DFT results

When a (01-12) slab of KIn₃Cr₂O₈(OH)₆ [R-3m, No. 166] (terminated by 2 O over 2 H, KIn, 2 H, 2 O, O, 2 O, O and CrH, from the bulk band edges) is calculated with HSE, the IP is 8.56 eV.